Calculated properties

Within PBE+D3(BJ), Re3WS4Se4 (P-6m2) (remark: doubtful: the cell and its end members may not have kept one structure) is found to have a formation energy referenced to the P-6m2 phases of WSSe and ReSSe of -14.55 meV atom⁻¹.
Within PBE+D3(BJ), ReWS2Se2 (P-6m2) (remark: doubtful: the cell and its end members may not have kept one structure) is found to have a formation energy referenced to the P-6m2 phases of WSSe and ReSSe of -29.53 meV atom⁻¹.